Within r²SCAN+rVV10, the reaction HfCp2Me2 → C12H15Hf* + H* (by C-H scission; HfCp2Me2 = bis(cyclopentadienyl)dimethylhafnium) at a full inhibitor layer of trimethoxy(propyl)silane (bound by Si(nPr)(OMe)3 → SiC6H15O3* + ½ H2; 1.9 per nm²) on clean (0001) surface of ruthenium (slab cell with a surface area of 1.57 nm²) (remark: an unconfirmed saddle; the inhibitors move aside, over an unknown barrier) is found to have a transition-state Bader charge of the reacting Ru atom of 0.06 e, a transition-state Bader charge of the reacting C atom of -0.26 e and a transition-state Bader charge of the reacting H atom of -0.02 e. Within ωB97M-V//r²SCAN+rVV10, the reaction Mo(MeCp)(CO)2(NO) → Mo(MeCp)(CO)(NO)* + CO (Mo(MeCp)(CO)2(NO) = dicarbonyl(methylcyclopentadienyl)(nitrosyl)molybdenum) at a full inhibitor layer of acetic acid (bound by AcOH + OH* → C2H3O2* + H2O; 3.4 per nm²) on amorphous SiO2 with 4.1 OH per nm² (1.45 nm² cell) (remark: not checked against measurements; one patch of a glass that a learned potential made; the slab has a lower form) is found to have an energy change of reaction from isolated reactants to adsorbed products of 0.46 eV. Within transition-state theory on ωB97M-V//r²SCAN+rVV10, the reaction RuH(chd)(CO)2* + H2 → RuH(chd)(CO)(H2)* + CO on Si(100)-(2×1), with one H on each dimer atom, carrying the product of Ru(chd)(CO)3 → Ru(chd)(CO)2* + CO (surface cell area 1.18 nm², p = 10 Pa) (remark: not checked against measurements; an unconfirmed saddle; other bonds change too; the saddle may be that of another motion; with estimated vibrations) is found to have a log10(r_net / s⁻¹) per site at 150 °C, competing reactions neglected of -15.7, a log10(r_net / s⁻¹) per site at 250 °C, competing reactions neglected of -12.2, a log10(r_net / s⁻¹) per site at 350 °C, competing reactions neglected of -9.9 and a log10(r_net / s⁻¹) per site at 450 °C, competing reactions neglected of -8.2. Tetrakis(dimethylamido)hafnium adsorbed on a full inhibitor layer of imidazole (bound by imidazole → C3H3N2* + ½ H2; 6.1 per nm²) on clean (110) surface of tungsten (surface cell area 1.48 nm², p = 10 Pa) was studied in transition-state theory on r²SCAN+rVV10 (remark: not checked against measurements; with estimated vibrations), where its log10 of the equilibrium fractional coverage of the molecular (non-dissociated) precursor state at 250 °C, ignoring its reactions equals -8.9. The reaction Si-H* + HfCp(NMe2)3 → Si-NMe2* + HfH(C5H5)(NMe2)2 (HfCp(NMe2)3 = (cyclopentadienyl)tris(dimethylamido)hafnium) on β-Si3N4(0001) (surface groups per nm²: 6.0 Si-H, 6.0 NH) (surface cell area 1.50 nm², p = 10 Pa) was studied in transition-state theory on ωB97M-V//r²SCAN+rVV10 (remark: r2SCAN+rVV10 missed its lab check on sticking probabilities; with estimated vibrations), where its log10 k_fwd (k_fwd in s⁻¹, adsorbed reactant) at 250 °C equals -6.2. Methoxo(methyl)bis(methylcyclopentadienyl)hafnium adsorbed on amorphous HfO2 with a surface F density of 6.7 nm⁻² (slab cell with a surface area of 1.19 nm²) was studied in transition-state theory on rev-vdW-DF2//r²SCAN+rVV10 (remark: not checked against measurements; one patch of a glass that a learned potential made; the slab has a lower form), where its Arrhenius E_des for intact molecular desorption at 250 °C equals 1.45 eV, its lg(k_des/s⁻¹), molecular desorption, T = 150 °C equals 3.3, its lg(k_des/s⁻¹), molecular desorption, T = 250 °C equals 6.6, its lg(k_des/s⁻¹), molecular desorption, T = 350 °C equals 8.8 and its lg(k_des/s⁻¹), molecular desorption, T = 450 °C equals 10.4. Within rev-vdW-DF2//r²SCAN+rVV10, the reaction HfCl4 → HfCl3* + Cl* at a full inhibitor layer of thiophene (bound by thiophene → C4H3S* + ½ H2; 4.7 per nm²), less one molecule per cell, on clean (111) surface of copper (slab cell with a surface area of 1.48 nm²) (remark: not checked against measurements; the inhibitors move aside, over an unknown barrier) is found to have an energy change of reaction from isolated reactants to adsorbed products of -0.20 eV. H2 adsorbed on a full inhibitor layer of acetic acid (bound by AcOH → C2H3O2* + ½ H2; 5.6 per nm²) on bare TiN(100) slab (slab cell with a surface area of 1.78 nm²) was studied in r²SCAN+rVV10, where its difference in cell dipole moment, after minus before adsorption (positive if its positive end points outward) equals -0.03 e Å, its change in work function upon adsorption equals 0.03 eV, its zero-point energy (ZPE) contribution to the adsorption energy equals 0.07 eV and its harmonic adsorption entropy at 250 °C and 1 bar equals -86 J/(mol K). Within r²SCAN+rVV10, the reaction O-H* + MoCl5 → O-MoCl4* + HCl at a full inhibitor layer of bis(dimethylamino)dimethylsilane (bound by SiMe2(NMe2)2 + H* → SiC4H12N* + C2H7N; 2.0 per nm²), less one molecule per cell, on model native oxide of Mo: a-MoO3, 4.1 OH nm⁻² (slab cell with a surface area of 1.46 nm²) (remark: not checked against measurements; one patch of a glass that a learned potential made; the reference layer relaxed to a lower form) is found to have an energy change of reaction from isolated reactants to adsorbed products of -1.10 eV and an overall reaction energy, separated reactants to separated products of -0.81 eV. The reaction C5H13O2Si* + H* → C3H8 + C2H6O2Si* at a full inhibitor layer of trimethoxy(propyl)silane (bound by Si(nPr)(OMe)3 + H* → SiC5H13O2* + CH4O; 2.0 per nm²) on amorphous WO3 with 4.1 OH per nm² (a model of tungsten's native oxide) (1.46 nm² cell) was studied in r²SCAN+rVV10 (remark: this method missed its lab check on layers' densities and losses; a structure isn't fully relaxed; one patch of a glass that a learned potential made), where its ΔE_rxn to the separated products equals 1.78 eV and its desorption energy E_des of the gas-phase product equals 0.04 eV.